Crystal	System	Functional	Remark	Result
Zr_Co defect 0.9 Å beneath the Co/Si-terminated (100) surface of CoSi	relaxed Zr position: off-site	RPBE on rescaled rev-vdW-DF2 geometries	the same calculation in rev-vdW-DF2 missed its lab check on pure metals; the clean slab may be magnetic; run without spin, though it may be magnetic; a host atom moved far off its site	substitution energy (Zr taken from solid Zr, Co returned to ferromagnetic solid Co) -0.06 eV
substitutional Rh at the Ti site 4.0 Å below the Al-terminated Al3Ti(110) surface	-	r²SCAN+rVV10 on rescaled rev-vdW-DF2 geometries	the same calculation in rev-vdW-DF2 missed its lab check on pure metals	substitution energy (Rh taken from solid Rh, Ti returned to solid Ti) -0.48 eV